one-shot HSE06 on r2SCAN+rVV10 orbitals and geometries run on polar o-phase (Pca21) ZrO2 (001) film with 6 layers of metal ions and vacuum on both sides, polar axis c, 1×2 cell, with 2 × (OH⁻ added on the positive face and H⁺ added on the negative face), doped with 1 Mg for Zr and 1 O vacancy per 53 Å² cell, dopants in the middle layers (remark: not checked against measurements; the doped film is only metastable; includes a rearrangement of a face) finished: Mg incorporation energy from rock salt MgO with monoclinic ZrO2 formed = 0.451 eV per Mg